formula; system; method; remark; result
a-InGaZnO4; O atom (bonded to 2 In and 2 Ga at 1.87 to 2.38 Å), pristine, quenched model 8; r²SCAN; "such values missed their lab check; a learned potential made the glass; the sign means little, as η is near 1"; "quadrupole coupling C_Q of ¹⁷O 1.76 MHz; field-gradient asymmetry η 0.93"
In-Ga-Zn oxide (amorphous, 1:3:2 metal atomic ratio); O atom (bonded to 1 In and 2 Ga at 1.85 to 2.23 Å), pristine, quenched model 2; r2SCAN with semicore states; "such values missed their lab check; a learned potential made the glass"; quadrupole coupling C_Q of ¹⁷O 4.85 MHz